Relaxed structures from a DFT study of the reaction Ge2H6(g) → Ge2H5* + H* (dissociative adsorption; Ge2H5 goes to the Sn atom and H to the Ge atom) at neighbouring atoms of two dimers in one row (bare Ge and bare Sn) on clean Ge(001)-2×1

They can include metastable forms and reference structures, such as a clean host or a free molecule. Learned potentials proposed many of the starting structures, and made any amorphous part.

A slab (Ge113H38Sn), relaxed in r2SCAN+rVV10 with the first 64 atoms held:
152
Lattice="16.001 0 0 0 16.001 0 0 0 27.5" pbc="T T F"
H 2 0.829 6
H 6 0.829 6
H 10.001 0.829 6
H 14.001 0.829 6
H 2 3.171 6
H 6 3.171 6
H 10.001 3.171 6
H 14.001 3.171 6
H 2 4.829 6
H 6 4.829 6
H 10.001 4.829 6
H 14.001 4.829 6
H 2 7.171 6
H 6 7.171 6
H 10.001 7.171 6
H 14.001 7.171 6
H 2 8.83 6
H 6 8.83 6
H 10.001 8.83 6
H 14.001 8.83 6
H 2 11.172 6
H 6 11.172 6
H 10.001 11.172 6
H 14.001 11.172 6
H 2 12.83 6
H 6 12.83 6
H 10.001 12.83 6
H 14.001 12.83 6
H 2 15.172 6
H 6 15.172 6
H 10.001 15.172 6
H 14.001 15.172 6
Ge 2 2 7
Ge 6 2 7
Ge 10.001 2 7
Ge 14.001 2 7
Ge 2 6 7
Ge 6 6 7
Ge 10.001 6 7
Ge 14.001 6 7
Ge 2 10.001 7
Ge 6 10.001 7
Ge 10.001 10.001 7
Ge 14.001 10.001 7
Ge 2 14.001 7
Ge 6 14.001 7
Ge 10.001 14.001 7
Ge 14.001 14.001 7
Ge 0 2 8.414
Ge 4 2 8.414
Ge 8.001 2 8.414
Ge 12.001 2 8.414
Ge 0 6 8.414
Ge 4 6 8.414
Ge 8.001 6 8.414
Ge 12.001 6 8.414
Ge 0 10.001 8.414
Ge 4 10.001 8.414
Ge 8.001 10.001 8.414
Ge 12.001 10.001 8.414
Ge 0 14.001 8.414
Ge 4 14.001 8.414
Ge 8.001 14.001 8.414
Ge 12.001 14.001 8.414
Ge 4.058 0.003 9.822
Ge 7.991 -0.001 9.829
Ge 15.989 -0.001 9.819
Ge 4.009 4 9.822
Ge 7.933 4 9.822
Ge 12.016 4.001 9.822
Ge 15.939 4 9.821
Ge 4.057 7.997 9.822
Ge 7.99 8.002 9.83
Ge 12.06 8.001 9.828
Ge 15.987 8.002 9.818
Ge 4.016 12 9.826
Ge 7.936 12.001 9.826
Ge 12.017 12 9.825
Ge 15.941 12.001 9.823
Ge 12.062 15.999 9.826
Ge 2.027 0.001 11.145
Ge 1.967 4 11.144
Ge 9.968 4.003 11.135
Ge 2.024 8.004 11.141
Ge 1.971 12.001 11.146
Ge 9.971 12.001 11.144
Ge 10.034 8.015 11.164
Ge 10.036 15.986 11.16
Ge 6.025 0.008 11.322
Ge 14.036 0 11.321
Ge 5.965 4 11.326
Ge 13.973 4.001 11.326
Ge 6.024 7.991 11.323
Ge 14.035 7.998 11.321
Ge 5.971 12 11.336
Ge 13.975 12 11.327
Ge 2.009 1.997 12.53
Ge 10.008 2.004 12.527
Ge 2.003 6.007 12.519
Ge 10.001 5.998 12.536
Ge 2.003 10.002 12.536
Ge 2.002 14.001 12.533
Ge 9.997 10.024 12.559
Ge 9.998 13.979 12.558
Ge 5.997 2.004 12.789
Ge 14.018 1.998 12.781
Ge 5.993 5.993 12.792
Ge 14.017 6.001 12.784
Ge 5.993 9.985 12.781
Ge 14.015 9.995 12.78
Ge 5.993 14.016 12.782
Ge 14.013 14.005 12.78
Ge 3.899 1.875 14.11
Ge 11.93 1.869 14.116
Ge 0.097 2.139 14.125
Ge 8.091 2.153 14.115
Ge 8.08 5.845 14.132
Ge 0.1 5.859 14.124
Ge 3.888 6.125 14.097
Ge 11.927 6.131 14.118
Ge 3.916 9.863 14.132
Ge 11.938 9.877 14.125
Ge 0.093 10.126 14.13
Ge 8.064 10.079 14.132
Ge 0.091 13.869 14.126
Ge 8.064 13.92 14.133
Ge 3.913 14.134 14.129
Ge 11.937 14.125 14.125
Ge 0.985 0.003 14.901
Ge 8.991 0.035 14.885
Ge 11.046 3.999 14.907
Ge 0.994 7.992 14.906
Ge 8.989 7.964 14.887
Ge 3.021 11.998 14.914
Ge 3.056 4.001 15.022
Ge 11.113 12 14.977
Ge 3.367 0.011 15.727
Ge 11.376 0.003 15.725
Ge 8.661 3.993 15.73
Ge 3.38 7.981 15.73
Ge 11.374 7.999 15.726
Ge 0.628 11.999 15.739
Ge 0.595 3.998 15.771
Sn 8.562 11.999 15.996
H 6.391 1.378 16.666
H 5.846 5.162 16.691
H 3.702 3.928 16.81
Ge 5.069 4.207 17.586
Ge 6.096 2.07 17.99
H 5.135 1.231 18.819
H 7.389 2.304 18.759
H 4.594 4.925 18.845

A slab (Ge113H38Sn), relaxed in r2SCAN+rVV10 with the first 64 atoms held:
152
Lattice="16.001 0 0 0 16.001 0 0 0 27.5" pbc="T T F"
H 2 0.829 6
H 6 0.829 6
H 10.001 0.829 6
H 14.001 0.829 6
H 2 3.171 6
H 6 3.171 6
H 10.001 3.171 6
H 14.001 3.171 6
H 2 4.829 6
H 6 4.829 6
H 10.001 4.829 6
H 14.001 4.829 6
H 2 7.171 6
H 6 7.171 6
H 10.001 7.171 6
H 14.001 7.171 6
H 2 8.83 6
H 6 8.83 6
H 10.001 8.83 6
H 14.001 8.83 6
H 2 11.172 6
H 6 11.172 6
H 10.001 11.172 6
H 14.001 11.172 6
H 2 12.83 6
H 6 12.83 6
H 10.001 12.83 6
H 14.001 12.83 6
H 2 15.172 6
H 6 15.172 6
H 10.001 15.172 6
H 14.001 15.172 6
Ge 2 2 7
Ge 6 2 7
Ge 10.001 2 7
Ge 14.001 2 7
Ge 2 6 7
Ge 6 6 7
Ge 10.001 6 7
Ge 14.001 6 7
Ge 2 10.001 7
Ge 6 10.001 7
Ge 10.001 10.001 7
Ge 14.001 10.001 7
Ge 2 14.001 7
Ge 6 14.001 7
Ge 10.001 14.001 7
Ge 14.001 14.001 7
Ge 0 2 8.414
Ge 4 2 8.414
Ge 8.001 2 8.414
Ge 12.001 2 8.414
Ge 0 6 8.414
Ge 4 6 8.414
Ge 8.001 6 8.414
Ge 12.001 6 8.414
Ge 0 10.001 8.414
Ge 4 10.001 8.414
Ge 8.001 10.001 8.414
Ge 12.001 10.001 8.414
Ge 0 14.001 8.414
Ge 4 14.001 8.414
Ge 8.001 14.001 8.414
Ge 12.001 14.001 8.414
Ge 4.063 0.003 9.82
Ge 7.993 -0.001 9.829
Ge 12.059 -0.001 9.828
Ge 15.989 0.002 9.823
Ge 4.012 4 9.824
Ge 7.936 4.001 9.824
Ge 12.015 3.996 9.82
Ge 15.935 4.001 9.823
Ge 4.061 7.999 9.819
Ge 7.992 8.002 9.827
Ge 12.057 8.002 9.826
Ge 15.985 7.999 9.821
Ge 4.018 12.001 9.826
Ge 7.94 12 9.827
Ge 12.014 12.001 9.823
Ge 15.937 12.001 9.821
Ge 2.034 0.001 11.143
Ge 1.965 4 11.143
Ge 9.973 3.992 11.137
Ge 2.03 7.998 11.138
Ge 1.967 12 11.139
Ge 9.975 11.993 11.148
Ge 10.032 8.011 11.162
Ge 10.034 15.985 11.166
Ge 6.028 0.008 11.321
Ge 14.033 0.005 11.325
Ge 5.967 4.005 11.329
Ge 13.967 4 11.327
Ge 6.026 7.997 11.319
Ge 14.029 7.997 11.321
Ge 5.973 12.001 11.335
Ge 13.97 12.003 11.324
Ge 1.998 2.001 12.535
Ge 9.996 1.997 12.543
Ge 1.995 6.001 12.532
Ge 9.995 5.988 12.518
Ge 1.989 9.998 12.525
Ge 2 13.999 12.531
Ge 9.983 10.018 12.559
Ge 9.998 13.974 12.556
Ge 5.998 2.007 12.788
Ge 13.996 2.002 12.789
Ge 6.001 6.004 12.79
Ge 13.984 6 12.786
Ge 5.995 9.987 12.781
Ge 13.992 9.998 12.774
Ge 5.997 14.017 12.78
Ge 14.007 14.007 12.779
Ge 3.913 1.874 14.128
Ge 11.911 1.882 14.135
Ge 0.081 2.13 14.128
Ge 8.073 2.169 14.141
Ge 0.073 5.864 14.118
Ge 8.107 5.863 14.092
Ge 3.91 6.13 14.126
Ge 11.898 6.142 14.124
Ge 3.904 9.868 14.109
Ge 11.921 9.866 14.127
Ge 0.073 10.137 14.115
Ge 8.07 10.094 14.124
Ge 0.087 13.872 14.123
Ge 8.068 13.934 14.129
Ge 3.916 14.136 14.124
Ge 11.934 14.132 14.128
Ge 0.984 0.001 14.912
Ge 8.987 0.05 14.892
Ge 3.009 4.001 14.915
Ge 11.005 4.012 14.916
Ge 0.954 8.002 14.897
Ge 3.022 12.002 14.904
Ge 8.937 7.978 15.002
Ge 11.111 12.002 14.962
Ge 3.374 0.001 15.739
Ge 11.371 0.005 15.733
Ge 0.617 4.002 15.739
Ge 8.615 4.034 15.739
Ge 3.338 8.006 15.714
Ge 0.632 11.999 15.734
Ge 11.394 8.003 15.766
Sn 8.569 12.009 15.981
H 6.157 6.741 16.669
H 8.244 8.067 16.796
H 5.455 10.503 16.905
Ge 6.922 7.676 17.595
Ge 5.796 9.724 18.168
H 7.461 6.907 18.797
H 4.525 9.372 18.929
H 6.726 10.545 19.051

A slab (Ge113H38Sn), relaxed in r2SCAN+rVV10 with the first 64 atoms held:
152
Lattice="16.001 0 0 0 16.001 0 0 0 27.5" pbc="T T F"
H 2 0.829 6
H 6 0.829 6
H 10.001 0.829 6
H 14.001 0.829 6
H 2 3.171 6
H 6 3.171 6
H 10.001 3.171 6
H 14.001 3.171 6
H 2 4.829 6
H 6 4.829 6
H 10.001 4.829 6
H 14.001 4.829 6
H 2 7.171 6
H 6 7.171 6
H 10.001 7.171 6
H 14.001 7.171 6
H 2 8.83 6
H 6 8.83 6
H 10.001 8.83 6
H 14.001 8.83 6
H 2 11.172 6
H 6 11.172 6
H 10.001 11.172 6
H 14.001 11.172 6
H 2 12.83 6
H 6 12.83 6
H 10.001 12.83 6
H 14.001 12.83 6
H 2 15.172 6
H 6 15.172 6
H 10.001 15.172 6
H 14.001 15.172 6
Ge 2 2 7
Ge 6 2 7
Ge 10.001 2 7
Ge 14.001 2 7
Ge 2 6 7
Ge 6 6 7
Ge 10.001 6 7
Ge 14.001 6 7
Ge 2 10.001 7
Ge 6 10.001 7
Ge 10.001 10.001 7
Ge 14.001 10.001 7
Ge 2 14.001 7
Ge 6 14.001 7
Ge 10.001 14.001 7
Ge 14.001 14.001 7
Ge 0 2 8.414
Ge 4 2 8.414
Ge 8.001 2 8.414
Ge 12.001 2 8.414
Ge 0 6 8.414
Ge 4 6 8.414
Ge 8.001 6 8.414
Ge 12.001 6 8.414
Ge 0 10.001 8.414
Ge 4 10.001 8.414
Ge 8.001 10.001 8.414
Ge 12.001 10.001 8.414
Ge 0 14.001 8.414
Ge 4 14.001 8.414
Ge 8.001 14.001 8.414
Ge 12.001 14.001 8.414
Ge 4.055 0.003 9.822
Ge 7.992 -0.001 9.829
Ge 12.06 -0.001 9.829
Ge 15.984 0 9.819
Ge 4.008 4 9.822
Ge 7.934 4 9.822
Ge 12.014 3.999 9.826
Ge 15.938 4 9.823
Ge 4.057 7.998 9.821
Ge 7.993 8.002 9.828
Ge 12.06 8.001 9.828
Ge 15.987 8.001 9.82
Ge 4.017 12 9.825
Ge 7.94 12 9.824
Ge 12.019 12 9.825
Ge 15.942 12.001 9.823
Ge 2.021 -0.001 11.141
Ge 1.965 3.997 11.146
Ge 9.965 3.997 11.141
Ge 2.025 8.001 11.143
Ge 1.972 11.999 11.145
Ge 9.974 11.999 11.143
Ge 10.034 8.012 11.165
Ge 10.034 15.987 11.166
Ge 6.025 0.009 11.319
Ge 14.034 0.005 11.326
Ge 5.965 4.001 11.324
Ge 13.973 4 11.33
Ge 6.026 7.995 11.318
Ge 14.034 7.998 11.325
Ge 5.974 12 11.331
Ge 13.977 12.002 11.329
Ge 2.001 1.991 12.527
Ge 9.997 2 12.543
Ge 2.005 6.004 12.524
Ge 10 5.995 12.536
Ge 2.004 10 12.535
Ge 2.002 14.001 12.529
Ge 9.997 10.022 12.558
Ge 9.999 13.975 12.556
Ge 5.995 2.005 12.786
Ge 14.014 2.003 12.793
Ge 6 5.998 12.785
Ge 14.012 6 12.79
Ge 5.996 9.987 12.778
Ge 14.014 9.996 12.782
Ge 6 14.014 12.774
Ge 14.015 14.007 12.783
Ge 3.894 1.878 14.096
Ge 11.92 1.88 14.128
Ge 0.1 2.141 14.137
Ge 8.073 2.158 14.137
Ge 8.08 5.849 14.131
Ge 0.1 5.867 14.126
Ge 3.902 6.137 14.097
Ge 11.92 6.127 14.126
Ge 3.918 9.868 14.127
Ge 11.936 9.88 14.125
Ge 0.094 10.13 14.13
Ge 8.065 10.083 14.131
Ge 0.098 13.875 14.128
Ge 8.068 13.921 14.129
Ge 3.919 14.131 14.114
Ge 11.937 14.129 14.125
Ge 0.994 0.006 14.911
Ge 8.986 0.04 14.883
Ge 11.018 4.005 14.926
Ge 0.996 7.998 14.905
Ge 8.988 7.968 14.884
Ge 3.023 12.002 14.907
Ge 3.071 4.009 15.01
Ge 11.112 12.005 14.974
Ge 3.389 0.003 15.713
Ge 11.369 0.005 15.726
Ge 3.384 7.989 15.729
Ge 11.371 8.003 15.725
Ge 0.637 12.003 15.735
Ge 0.616 4.011 15.768
Ge 8.622 4.005 15.753
Sn 8.563 12.006 15.995
H 3.912 4.16 16.707
H 5.627 2.441 17.146
H 1.654 1.848 17.924
Ge 4.569 3.272 17.857
H 5.225 4.332 18.737
Ge 2.786 2.053 18.918
H 3.324 0.715 19.4
H 2.291 2.88 20.099

A slab (Ge113H40Sn), relaxed in r2SCAN+rVV10 with the first 64 atoms held:
154
Lattice="16.001 0 0 0 16.001 0 0 0 27.5" pbc="T T F"
H 2 0.829 6
H 6 0.829 6
H 10.001 0.829 6
H 14.001 0.829 6
H 2 3.171 6
H 6 3.171 6
H 10.001 3.171 6
H 14.001 3.171 6
H 2 4.829 6
H 6 4.829 6
H 10.001 4.829 6
H 14.001 4.829 6
H 2 7.171 6
H 6 7.171 6
H 10.001 7.171 6
H 14.001 7.171 6
H 2 8.83 6
H 6 8.83 6
H 10.001 8.83 6
H 14.001 8.83 6
H 2 11.172 6
H 6 11.172 6
H 10.001 11.172 6
H 14.001 11.172 6
H 2 12.83 6
H 6 12.83 6
H 10.001 12.83 6
H 14.001 12.83 6
H 2 15.172 6
H 6 15.172 6
H 10.001 15.172 6
H 14.001 15.172 6
Ge 2 2 7
Ge 6 2 7
Ge 10.001 2 7
Ge 14.001 2 7
Ge 2 6 7
Ge 6 6 7
Ge 10.001 6 7
Ge 14.001 6 7
Ge 2 10.001 7
Ge 6 10.001 7
Ge 10.001 10.001 7
Ge 14.001 10.001 7
Ge 2 14.001 7
Ge 6 14.001 7
Ge 10.001 14.001 7
Ge 14.001 14.001 7
Ge 0 2 8.414
Ge 4 2 8.414
Ge 8.001 2 8.414
Ge 12.001 2 8.414
Ge 0 6 8.414
Ge 4 6 8.414
Ge 8.001 6 8.414
Ge 12.001 6 8.414
Ge 0 10.001 8.414
Ge 4 10.001 8.414
Ge 8.001 10.001 8.414
Ge 12.001 10.001 8.414
Ge 0 14.001 8.414
Ge 4 14.001 8.414
Ge 8.001 14.001 8.414
Ge 12.001 14.001 8.414
Ge 4.048 0.004 9.818
Ge 7.993 0.004 9.824
Ge 12.059 0 9.83
Ge 15.979 0.001 9.826
Ge 4.015 4.001 9.824
Ge 7.941 3.999 9.824
Ge 12.017 3.995 9.822
Ge 15.942 4 9.82
Ge 4.05 7.998 9.82
Ge 7.987 7.999 9.819
Ge 12.052 8.001 9.826
Ge 15.983 7.999 9.825
Ge 4.017 12.001 9.826
Ge 7.957 12.001 9.823
Ge 12.024 12.002 9.825
Ge 15.942 12.002 9.824
Ge 2.019 0 11.147
Ge 1.97 4.003 11.143
Ge 9.975 3.997 11.143
Ge 2.022 8.001 11.15
Ge 1.971 12.002 11.146
Ge 9.987 11.993 11.149
Ge 10.022 8.007 11.151
Ge 10.029 15.986 11.162
Ge 6.021 0.02 11.303
Ge 5.973 4.01 11.329
Ge 13.975 3.995 11.324
Ge 6.021 7.983 11.308
Ge 14.023 8.009 11.329
Ge 5.988 11.999 11.317
Ge 13.979 12.006 11.336
Ge 14.027 15.991 11.342
Ge 1.995 2.005 12.53
Ge 10.002 1.998 12.55
Ge 2.001 5.998 12.538
Ge 9.967 5.992 12.509
Ge 1.998 10.001 12.532
Ge 10.005 10.004 12.526
Ge 2.004 14.004 12.532
Ge 10.041 13.985 12.536
Ge 5.971 14.024 12.745
Ge 5.992 2.007 12.783
Ge 14.009 2.001 12.793
Ge 6.015 6 12.8
Ge 14.021 5.999 12.777
Ge 5.987 9.983 12.751
Ge 14.021 10.003 12.8
Ge 14.004 13.997 12.819
Ge 8.085 9.938 14.037
Ge 8.067 14.072 14.041
Ge 3.908 1.884 14.121
Ge 11.928 1.858 14.148
Ge 0.091 2.132 14.135
Ge 8.064 2.188 14.143
Ge 0.095 5.875 14.141
Ge 8.122 5.894 14.109
Ge 11.904 6.018 14.065
Ge 3.923 6.137 14.128
Ge 3.909 9.864 14.082
Ge 11.894 9.999 14.082
Ge 0.108 13.851 14.146
Ge 3.904 14.141 14.096
Ge 11.893 14.093 14.136
Ge 0.109 10.149 14.156
Ge 9.037 0.113 14.92
Ge 10.956 3.949 14.942
Ge 3.016 4.013 14.92
Ge 1.006 8.008 14.917
Ge 0.995 15.997 14.899
Ge 3.133 11.999 15.021
Ge 8.703 7.945 15.298
Ge 11.2 8 15.332
Ge 11.409 12.026 15.378
Sn 8.725 12.004 15.517
Ge 3.379 0.006 15.718
Ge 8.571 4.044 15.745
Ge 3.402 8.019 15.724
Ge 11.414 15.981 15.744
Ge 0.624 4 15.751
Ge 0.664 12.006 15.805
H 4.319 11.756 16.598
H 8.192 7.993 16.75
H 11.749 7.968 16.769
H 12.032 11.986 16.785
H 4.944 14.006 17.397
Ge 5.119 12.528 17.733
Ge 7.447 11.86 17.797
H 7.498 10.436 18.352
H 8.039 12.794 18.859
H 4.356 12.194 19.013

A slab (Ge113H38Sn), relaxed in r2SCAN+rVV10 with the first 64 atoms held:
152
Lattice="16.001 0 0 0 16.001 0 0 0 27.5" pbc="T T F"
H 2 0.829 6
H 6 0.829 6
H 10.001 0.829 6
H 14.001 0.829 6
H 2 3.171 6
H 6 3.171 6
H 10.001 3.171 6
H 14.001 3.171 6
H 2 4.829 6
H 6 4.829 6
H 10.001 4.829 6
H 14.001 4.829 6
H 2 7.171 6
H 6 7.171 6
H 10.001 7.171 6
H 14.001 7.171 6
H 2 8.83 6
H 6 8.83 6
H 10.001 8.83 6
H 14.001 8.83 6
H 2 11.172 6
H 6 11.172 6
H 10.001 11.172 6
H 14.001 11.172 6
H 2 12.83 6
H 6 12.83 6
H 10.001 12.83 6
H 14.001 12.83 6
H 2 15.172 6
H 6 15.172 6
H 10.001 15.172 6
H 14.001 15.172 6
Ge 2 2 7
Ge 6 2 7
Ge 10.001 2 7
Ge 14.001 2 7
Ge 2 6 7
Ge 6 6 7
Ge 10.001 6 7
Ge 14.001 6 7
Ge 2 10.001 7
Ge 6 10.001 7
Ge 10.001 10.001 7
Ge 14.001 10.001 7
Ge 2 14.001 7
Ge 6 14.001 7
Ge 10.001 14.001 7
Ge 14.001 14.001 7
Ge 0 2 8.414
Ge 4 2 8.414
Ge 8.001 2 8.414
Ge 12.001 2 8.414
Ge 0 6 8.414
Ge 4 6 8.414
Ge 8.001 6 8.414
Ge 12.001 6 8.414
Ge 0 10.001 8.414
Ge 4 10.001 8.414
Ge 8.001 10.001 8.414
Ge 12.001 10.001 8.414
Ge 0 14.001 8.414
Ge 4 14.001 8.414
Ge 8.001 14.001 8.414
Ge 12.001 14.001 8.414
Ge 4.046 0.004 9.817
Ge 7.991 0.002 9.823
Ge 12.058 -0.001 9.831
Ge 15.98 0.002 9.824
Ge 4.015 4 9.823
Ge 7.94 4 9.823
Ge 12.017 3.996 9.821
Ge 15.943 4 9.819
Ge 4.051 7.997 9.819
Ge 7.988 8 9.823
Ge 12.052 8.002 9.828
Ge 15.983 7.999 9.823
Ge 4.018 12.001 9.825
Ge 7.959 11.999 9.828
Ge 12.024 12 9.828
Ge 15.943 12.002 9.823
Ge 2.019 0.001 11.147
Ge 1.97 4.003 11.142
Ge 9.976 3.992 11.141
Ge 2.021 8.002 11.147
Ge 1.972 12.005 11.143
Ge 10.026 8.001 11.161
Ge 9.993 11.985 11.163
Ge 10.028 15.981 11.162
Ge 6.018 0.022 11.301
Ge 5.97 4.009 11.327
Ge 13.977 3.994 11.32
Ge 6.019 7.982 11.309
Ge 14.025 8.009 11.327
Ge 5.985 12.001 11.32
Ge 13.981 12.01 11.335
Ge 14.028 15.994 11.338
Ge 1.994 2.005 12.53
Ge 9.999 1.992 12.543
Ge 2.001 5.999 12.535
Ge 9.958 5.987 12.517
Ge 1.998 10.003 12.527
Ge 2.004 14.005 12.531
Ge 10.031 13.977 12.546
Ge 9.979 9.994 12.554
Ge 5.968 14.029 12.745
Ge 5.992 2.008 12.782
Ge 14.008 2.003 12.79
Ge 6.011 5.998 12.799
Ge 14.025 5.998 12.771
Ge 5.978 9.984 12.752
Ge 14.027 10.005 12.796
Ge 14.006 14.002 12.817
Ge 3.908 1.884 14.119
Ge 11.922 1.873 14.134
Ge 0.089 2.133 14.133
Ge 8.066 2.191 14.138
Ge 0.095 5.873 14.137
Ge 8.11 5.888 14.113
Ge 11.918 6.037 14.067
Ge 3.919 6.136 14.127
Ge 3.902 9.865 14.08
Ge 8.055 9.936 14.061
Ge 11.917 10.017 14.097
Ge 0.108 13.854 14.144
Ge 3.902 14.143 14.095
Ge 8.055 14.075 14.05
Ge 11.903 14.107 14.139
Ge 0.11 10.153 14.15
Ge 9.037 0.116 14.915
Ge 3.015 4.011 14.919
Ge 10.965 3.969 14.931
Ge 1 8.009 14.907
Ge 0.994 15.999 14.898
Ge 3.132 12.001 15.023
Ge 8.696 7.938 15.297
Ge 11.215 8.011 15.349
Ge 11.442 12.04 15.418
Sn 8.731 12.007 15.52
Ge 3.378 0.007 15.716
Ge 11.415 -0.001 15.733
Ge 0.623 4.001 15.749
Ge 8.58 4.042 15.746
Ge 3.39 8.02 15.721
Ge 0.659 12.007 15.805
H 4.301 11.753 16.589
H 8.182 7.973 16.748
H 4.906 14 17.411
Ge 5.097 12.521 17.733
Ge 7.428 11.861 17.788
H 7.471 10.436 18.342
H 8.008 12.791 18.86
H 4.33 12.165 19.004
